DFT results

Task: estimate the RPA on RPBE's orbitals, for r2SCAN's lowest face result for Hf₂CN (P4/mmm, #123).
Answer: γ_RPA 1.95 J/m^2